Computed values

amorphous gallium-zinc oxide (5:1 Ga:Zn), Ga atom (bonded to 5 O; 2.69 Å from the defect) at interstitial H (charge -1; as H on metal; nearest metals Ga at 1.7 Å, Ga at 2.0 Å, Ga at 2.2 Å, Ga at 2.7 Å and Ga at 2.9 Å) by LAK on r²SCAN geometries (remark: such values missed their lab check; a learned potential made the glass; usually not the lowest form at this charge) → quadrupole interaction constant C_Q of the ⁷¹Ga nucleus 22.7 MHz
amorphous form of Ga2O3, Ga atom (bonded to 5 O; to 4 O without the defect; 3.09 Å from the defect) at an O vacancy (charge +2; the missing O was bonded to 3 Ga; nearest metals Ga at 1.9 Å, Ga at 2.1 Å, Ga at 2.3 Å, Ga at 3.0 Å and Ga at 3.1 Å) by DFT-r2SCAN (remark: such values missed their lab check; a learned potential made the glass; includes a lasting rearrangement of the glass; the sign means little, as η is near 1) → quadrupole interaction constant C_Q of the ⁷¹Ga nucleus 13.1 MHz, quadrupole asymmetry parameter η 0.98